{"formula": "tetragonal BaAu2Al2", "sg": "P4/nmm", "xc": "OFR2", "remark": "doubtful", "refractive index n (λ = 589 nm)": 1.897}
{"formula": "CdHgSn2Se2", "sg": "Pmma", "case": "2 + 2 superlattice", "xc": "r²SCAN-L", "remark": "doubtful", "refractive index n (λ = 589 nm)": 4.056}
{"formula": "cubic VCr2", "sg": "Fd-3m", "xc": "DFT-PBEsol", "remark": "doubtful: two programs disagree under PBEsol", "refractive index n (λ = 589 nm)": 4.540, "extinction coefficient k at 589 nm": 4.992, "refractive index n (λ = 193 nm)": 1.099}
{"formula": "orthorhombic LaGaTe2", "sg": "Pmn21", "xc": "DFT-HSE06", "remark": "doubtful", "refractive index n (λ = 589 nm)": 4.711}
{"formula": "monoclinic In2Ga2AsPSb2", "sg": "P2", "case": "superlattice with a 2 + 2 repeat", "xc": "DFT-PBEsol", "remark": "doubtful", "refractive index n (λ = 589 nm)": 3.942, "extinction coefficient k at 193 nm": 2.307}
{"formula": "cubic VRu2Zn", "sg": "Fm-3m", "xc": "DFT-PBEsol", "remark": "doubtful: two programs disagree under PBEsol", "refractive index n (λ = 589 nm)": 4.905, "extinction coefficient k at 589 nm": 5.014, "extinction coefficient k at 193 nm": 2.322}
{"formula": "tetragonal TaVPd", "sg": "P4mm", "case": "superlattice with a 1 + 1 repeat", "xc": "DFT-r2SCAN", "remark": "doubtful", "refractive index n (λ = 589 nm)": 3.424}
{"formula": "tetragonal TiAuGeSi", "sg": "P4/nmm", "xc": "DFT-PBEsol", "remark": "doubtful", "refractive index n (λ = 589 nm)": 3.238}
{"formula": "tetragonal LaCePt8", "sg": "P4/mmm", "case": "superlattice with a 1 + 1 repeat", "xc": "DFT (LDA)", "remark": "doubtful", "refractive index n (λ = 589 nm)": 3.633}
{"formula": "monoclinic Ge2STe", "sg": "Pm", "xc": "DFT-PBEsol", "remark": "doubtful", "refractive index n (λ = 589 nm)": 4.539}
{"formula": "hexagonal NbMoRu2Co2", "sg": "P-6m2", "case": "superlattice with a 1 + 1 repeat", "xc": "DFT-PBEsol", "remark": "doubtful: two programs disagree under PBEsol", "refractive index n (λ = 589 nm)": 4.972, "extinction coefficient k at 589 nm": 5.080, "extinction coefficient k at 193 nm": 2.873}
{"formula": "TaOF2", "sg": "P4/mmm", "xc": "DFT-PBEsol", "refractive index n (λ = 589 nm)": 0.126, "refractive index n (λ = 193 nm)": 1.320, "extinction coefficient k at 193 nm": 0.476}